Simulation summary

Calculations on Hf substituting for Cu in MgCu2SiS4 in Pmn21 (1 in 8) with LDA (remark: doubtful: it includes the strain energy of another functional's geometry) yield a substitutional energy of 1.3 eV.
With r²SCAN, we obtain for hafnium at the indium position in orthorhombic ordered In0.5Ga0.5BP2 in Amm2, orthorhombic (1 out of 4) a substitutional energy of -0.3 eV.
With r²SCAN, we obtain for sulfur at the bismuth position in hexagonal BiBaLi in P63/mmc, hexagonal (1 out of 8) a substitutional energy of -0.6 eV.
Calculations on Ni substituting for Au in L12 AuCu3 in Pm-3m (1 in 8) with HSE (remark: doubtful) yield a substitutional energy of 0.5 eV.
With r2SCAN+rVV10+SOC, we obtain for antimony at the tantalum position (site 1 of 2) in orthorhombic IrTa in Pmma, orthorhombic (1 out of 12) (remark: doubtful: it includes the strain energy of another functional's geometry) a substitutional energy of 1.9 eV.
Calculations on Cd substituting for Zn in RbZnInAs2 in C2/m (1 in 6) with GGA-PBEsol yield a substitutional energy of 0.2 eV.
Calculations on S substituting for Se (site 2 of 10) in a sheet of Hf3ZrTiSe10 (1 in 20) with PET-OMAD-S (machine-learned potential) yield a substitutional energy of -0.4 eV.
Calculations on Ni substituting for Pd (next to 2 Bi, 2 Mn and 8 Pd) in MnPd6Bi in P4/mmm (1 in 24) with GGA-PBEsol yield a substitutional energy of 0.6 eV.
With LDA, we obtain for a substitutional nickel dopant (12-fold site) in A15 W (1 out of 32) a substitutional energy of 0.3 eV.
Calculations on Ga substituting for Zn in Cu4ZnAl in C2/m (1 in 6) with HSE yield a substitutional energy of -0.1 eV.
With r2SCAN+D3(BJ)-ATM, we obtain for lithium at the magnesium position (site 1 of 2) in rhombohedral BiMgO3 in R3, rhombohedral (1 out of 8) a substitutional energy of 2.9 eV.
Calculations on a substitutional tantalum dopant in hcp Co in P63/mmc, hexagonal (1 out of 36) with r²SCAN (remark: doubtful: it includes the strain energy of another functional's geometry) yield a substitutional energy of 0.6 eV.
Calculations on S substituting for O (site 1 of 3) in Sr4Fe4O11 in Cmmm (1 in 22) with SCAN+rVV10 (remark: not the ground state; doubtful: it includes the strain energy of another functional's geometry) yield a substitutional energy of 3.4 eV.
Calculations on arsenic at the chromium position in α-Cr2Ti (1 out of 16) with HSE yield a substitutional energy of -2.5 eV.
With r2SCAN+SOC, we obtain for indium at the silicon position in orthorhombic Ti5Ge2Si in Fmmm, orthorhombic (1 out of 4) (remark: doubtful: it includes the strain energy of another functional's geometry) a substitutional energy of 1.5 eV.
Calculations on lead at the indium position (site 3 of 4) in monoclinic In4ScY3N8 in Cm, monoclinic (1 out of 8) with MACE-MPA-0 (machine-learned potential) yield a substitutional energy of 1.4 eV.